* substrate-free ZrO2 film 16 cation layers thick, cut parallel to the (110) plane of the monoclinic P21/c crystal, before adsorption: one-shot HSE06 on r²SCAN+rVV10 orbitals and geometries (remark: not checked against measurements; the k-mesh can miss a band edge) ionisation energy (mean of both faces) 6.79 eV, electron affinity (mean of both faces) 1.50 eV, calculated band gap (counting any surface states) 5.3 eV